Calculated properties

Q: What does DFT (PBEsol) give for randomly distributed substitutional Cu on Ti sites in TiN (space group No. 225) (6% of Ti sites, equivalent to 2.9 per 100 total lattice sites)?
A: The density of states at the Fermi level is 0.38 states/(eV atom).

Task: estimate the r2SCAN meta-GGA result for an extra Li atom in amorphous GeS2 (charge +1, mean over cells' lowest sites) (remark: this method missed its lab check; a learned potential made the glass; the guest binds to a flaw of the glass in some cells).
Answer: minimum interatomic distance to Li 2.49 angstrom

Task: estimate the DFT (PBEsol) result for MgO:Ba (rock salt, 4 Ba_Mg in 16 f.u.) (single-domain crystal at 0 K modeled by one zero-stress SQS, strain held fixed, space group P1, pseudocubic lattice constants a ≤ b ≤ c) (remark: not checked against measurements; the rock-salt cell is probably only metastable; the rock-salt cell is partly reconstructed; r2SCAN+rVV10 misses the rise in permittivity seen in real (Be,Mg)O films).
Answer: c-axis relative permittivity between −1 and +1 MV/cm 18.2, induced polarization P_ind at E = 1 MV/cm (along c, stiffer polarity) 1.38 μC cm⁻², stored energy density at 1 MV/cm along c (stiffer field polarity) 0.68 J/cm³, field-induced polarization at 1 MV/cm along c (softer field polarity) 1.66 μC cm⁻² and stored energy density at 1 MV/cm along c (softer field polarity) 0.87 J/cm³

Task: estimate the RPBE-D3(0) on r2SCAN+rVV10 geometries result for a single B atom on free-standing monolayer 1H-MoS2 with two S vacancies, one per face, as close together as possible (remark: barely checked against measurements).
Answer: atomic binding energy at the strongest binding site (free-atom reference, exothermic positive) 5.23 eV and energy relative to an adatom on the pristine sheet, at its deepest site -2.47 eV

Task: estimate the CCSD(T)//ωB97X-D3(BJ) result for the gas-phase dissociative electron attachment e⁻ + Zr(MeCp)Me → ZrMe + MeCp⁻ (remark: not checked against measurements; a ground state's spin is unsure; spin-contaminated).
Answer: 0 K thermochemical threshold energy 2.92 eV

Q: What does r2SCAN meta-GGA give for vanadium (V, which isn't a vacancy) on B's site in BN (space group F-43m) (net spin 0 μB at charge +2 and 1 μB at charge +1)?
A: The mass-weighted structural difference ΔQ = (Σ mi ΔR_i²)^½ between charge states +2 and +1 is 0.52 amu^½ Å and the maximum ionic displacement between the +2 and +1 charge states is 0.04 angstrom.

Task: estimate the r2SCAN meta-GGA result for the recoil ejection of H2O from the surface of hydroxylated monoclinic HfO2(001), with 7.6 bridging OH per nm², then modified (added HCl: 5.7 per nm²) (kick along the outward normal to the group H2O as a whole, which has 1 O-Hf bond to the surface and whose O lies 1.14 Å below the highest atom, 1.06 nm² cell at 0 K) (remark: not checked against measurements).
Answer: unrelaxed removal energy of neutral H2O (all atoms fixed) 2.01 eV

Task: estimate the rev-vdW-DF2 result for the reaction NH2* + O* → NH* + OH* on Si/Ti-terminated C54-TiSi2(131) (axes a < b < c) (remark: not checked against measurements).
Answer: reaction energy relative to isolated adsorbed species, without coadsorbate interactions 0.23 eV

Q: What does ωB97X-D3(BJ) (ωB97X-V for some structures) give for the reactant complex of the gas-phase silylation Ni(acac)2 + SiH2Cl2 → Ni(SiHCl2)(acac) + Hacac (triplet; Hacac: acetylacetone (enol), acac: acetylacetonate) (remark: a ground state's spin is unsure)?
A: The relative entropy at 298 K and 1 bar (vs. separated reactants) is -165.3 J/(mol K).

Task: estimate the r2SCAN+rVV10//rev-vdW-DF2 result for the reaction Al(N(CH3)2)3Cl* → Al(N(CH3)2)2Cl* + N(CH3)2* on Al/Cu-terminated θ-CuAl2(101) (remark: the same calculation in rev-vdW-DF2 missed its lab check; the surface itself rearranges; the barrier may be too low, as DFT didn't follow the whole path).
Answer: activation energy (Ea) relative to the adsorbed reactant state 0.15 eV

Q: What does ωB97M-V/SMD//B3LYP-D4 give for aqueous-phase scission of the silicon–germanium bond in Si(GeH3)(OH)2-GeH3 (a molecular model for SiGe) by the F⁻ ion (1 further explicit water, etchant at 1 mol/L, associative path) (remark: this method missed its lab check; with so few waters the separated reactants lie too high, so the etchant seems too reactive)?
A: The G_rel of the reactant complex (RC) at 25 °C, with the infinitely separated reactants set to zero is -12.8 kJ mol⁻¹, the relative Gibbs energy of TS1 (Si-F formation, 25 °C, separated reactants taken as zero) is 6.3 kJ mol⁻¹, the free-energy difference at 25 °C (first intermediate, an adduct, minus separated reactants) is -20.5 kJ mol⁻¹, the Gibbs free energy change ΔG on going from the separated reactants to the second TS (Si–Ge scission) at 25 °C is -18.2 kJ mol⁻¹, the relative free energy of the bond-cleaved second intermediate bearing a new group on its center (25 °C, sum of isolated reactants set to zero) is -37.2 kJ mol⁻¹ and the ΔG‡ for H transfer via TS3 measured from the separated reactants at 25 °C is -19.8 kJ mol⁻¹.

Q: What does r2SCAN + T-matrix give for a P substitutional on Ga in zinc-blende GaAs (space group No. 216) (q = +2) (remark: not checked against measurements; the defect's scattering is probably a little low; a charged defect's resonance can depend on the cell's size)?
A: The ν_res, lowest resonant scattering frequency of phonons, sharp or broad, from phase shifts is 3.5 THz.

Task: estimate the r2SCAN meta-GGA result for an extra V atom in amorphous Ni50Ta50 (relaxed from the largest voids, mean over sites) (remark: a learned potential made the glass).
Answer: Bader effective charge of V at the easiest hop's saddle, positive for electron loss 0.45 e, Bader atomic volume of V at the saddle point of the lowest-barrier jump 11.7 Å3, magnetic moment of V at the saddle point of the lowest-barrier hop 0.5 μ_B and dNN(V) at the saddle point of the lowest-barrier hop 2.35 angstrom

Task: estimate the HSE06-D3(BJ)//r2SCAN+rVV10 result for the reaction Zr* + 4 F* + 3 SiI4(g) → Zr vacancy + ZrFI3(g) + 3 SiFI3(g) at a top Zr atom (originally bonded to 6 F) on amorphous-phase ZrF4 (surface area of 1.39 nm² per cell) (remark: r2SCAN+rVV10 missed its lab check on which materials etch; one site of one small amorphous model).
Answer: total reaction energy per atom removed 2.23 eV

Q: What does ωB97M-V//r2SCAN+rVV10 give for the reaction O-V(NMe2)3* → O-VH(NMe2)2* + MeN=CH2 (β-hydride elimination; following O-H* + V(NMe2)4 → O-V(NMe2)3* + HNMe2; the grafted V is bonded to one O of the surface) on alpha-cristobalite SiO2 (101) surface, single silanol coverage 4.9 /nm² (A = 1.63 nm² per surface cell) (remark: not checked against measurements; the reference surface isn't in its lowest form)?
A: The desorption energy of the volatile product is 0.85 eV.

Q: What does HSE06 on r2SCAN geometries give for a Ga atom (bonded to 4 O; 3.75 Å from the defect) at interstitial H (charge -1; as a hydroxyl; nearest metals Ga at 2.5 Å, In at 2.7 Å, Ga at 2.7 Å, Ga at 2.9 Å and Ga at 2.9 Å) in indium gallium oxide (amorphous, 1 In per 5 Ga) (remark: such values missed their lab check; a learned potential made the glass; metals trap two of the electrons, and in HSE06 such forms are almost never as stable as charge +1)?
A: The C_Q(⁷¹Ga) is -15.4 MHz.